We ran ωB97M-V//r2SCAN+rVV10 on AlCl3 adsorbed on fluorinated α-Al2O3(0001), with 15.3 bridging F per nm² (coverage 0.73 per nm², intact) (remark: not checked against measurements) and found that its Ead referenced to 0.5 Al₂Cl₆ is 0.24 eV.
We ran HSE06-D3//r2SCAN+rVV10 on AlCl₃ on Si(100)-(2×1) with each dimer atom capped by a single F (molecular adsorption, coverage 0.85 nm⁻²) (remark: not checked against measurements; at best metastable, as a reacted form is lower in r2SCAN+rVV10) and found that its Ead referenced to 0.5 Al₂Cl₆ is -0.35 eV.